Calculated properties

formula, symmetry, case, functional, remark, result
MgTi5O10, "P21/m, #11", (001)-oriented surface, RPBE, -, adsorption energy of atomic hydrogen at the GGA-RPBE level 0.31 eV
Mg2CuZn3, "P63/mmc, #194", "(10-10)-oriented surface, slab: large", RPBE, -, adsorption energy of atomic hydrogen at the GGA-RPBE level 0.01 eV; RPBE-calculated adsorption energy E_ads for CH3 0.94 eV; DFT-RPBE adsorption energy of atomic hydrogen minus that of CH3 -0.93 eV
Th2GeSe, "I41/amd, #141", -, RPBE, -, adsorption energy of atomic hydrogen at the GGA-RPBE level 0.04 eV
Ir2Te3, "R-3c, #167", "(01-12)-oriented surface, slab: large", RPBE, -, adsorption energy of atomic hydrogen at the GGA-RPBE level -0.20 eV; RPBE-calculated adsorption energy E_ads for OOH 3.72 eV; DFT-RPBE adsorption energy of atomic hydrogen minus that of OOH -3.92 eV
ZrTa2Ga2C2, "P63/mmc, #194", "(0001)-oriented surface, slab: large", RPBE, -, adsorption energy of atomic hydrogen at the GGA-RPBE level -0.54 eV
NaCo12Ni8InGaB6, "F-43m, #216", (111)-oriented surface, RPBE, -, adsorption energy of atomic hydrogen at the GGA-RPBE level -0.43 eV
Mn3V3O8, "C2/m, #12", (001)-oriented surface, RPBE, -, adsorption energy of atomic hydrogen at the GGA-RPBE level -0.44 eV; RPBE-calculated adsorption energy E_ads for OH -1.05 eV; DFT-RPBE adsorption energy of atomic hydrogen minus that of OH 0.61 eV
MgCo10Zn4Si5, "P4/m, #83", "(001)-oriented surface, slab: large", RPBE, -, adsorption energy of atomic hydrogen at the GGA-RPBE level -0.42 eV
Pa2GeSe, "I41/amd, #141", (001)-oriented surface, RPBE, -, adsorption energy of atomic hydrogen at the GGA-RPBE level -0.05 eV
TlCuO2, "R-3m, #166", (01-12)-oriented surface, RPBE, relaxed again to a volume 10% larger than its try's, adsorption energy of atomic hydrogen at the GGA-RPBE level -1.11 eV; RPBE-calculated adsorption energy E_ads for OH 1.12 eV; DFT-RPBE adsorption energy of atomic hydrogen minus that of OH -2.23 eV
Ta4Ir5Al, "P2/m, #10", (001)-oriented surface, RPBE, -, adsorption energy of atomic hydrogen at the GGA-RPBE level -0.34 eV
HfZn3, "Pm-3m, #221", "(111)-oriented surface, slab: large", RPBE, -, adsorption energy of atomic hydrogen at the GGA-RPBE level -0.35 eV
Ca2CoNi3Si4, P-4m2, "(001) surface, slab: large", RPBE, -, adsorption energy of atomic hydrogen at the GGA-RPBE level -0.23 eV; adsorption energy of atomic nitrogen at the GGA-RPBE level -0.97 eV; RPBE adsorption energy difference E_ads(H) − E_ads(N) 0.73 eV
Rh2BiSb, "Pmn21, #31", (101)-oriented surface, RPBE, -, adsorption energy of atomic hydrogen at the GGA-RPBE level -0.09 eV
Na2Pt2CuAg, "C2/m, #12", (10-1)-oriented surface, RPBE, -, adsorption energy of atomic hydrogen at the GGA-RPBE level -0.38 eV; RPBE-calculated adsorption energy E_ads for OH -0.12 eV; DFT-RPBE adsorption energy of atomic hydrogen minus that of OH -0.25 eV
Sc4Zr6C8SCl3, P-3m1, "(0001) surface, slab: large", RPBE, -, adsorption energy of atomic hydrogen at the GGA-RPBE level -0.29 eV; RPBE-calculated adsorption energy E_ads for OH 1.23 eV; DFT-RPBE adsorption energy of atomic hydrogen minus that of OH -1.52 eV